First-principles data

crystal & system & theory & remark & ε(+4/+2) − E$_{VBM}$, a-InGaZnO$_4$ [eV] \\
\hline
O vacancy with 2 H added, near the interface between amorphous SiO$_2$ and the amorphous InGaZnO$_4$ beneath it (model 2) & 1.3 Å into the a-InGaZnO$_4$ from interface 2 & HSE06 & one site in one model; the glass itself may hold the carrier; the passivant doesn't stay bonded at the defect; an unsure charge correction; this method missed its lab check & 2.39 \\
O-deficient site (V_O) with 2 H added, close to the a-Al$_2$O$_3$/a-InGaZnO$_4$ interface & 2.0 Å into the a-Al$_2$O$_3$ from interface 2 & TASK & one site in one model; the passivant doesn't stay bonded at the defect; includes a wider rearrangement of the stack; an unsure charge correction; its depth differs with its charge; the same calculation in HSE06 missed its lab check & 1.67 \\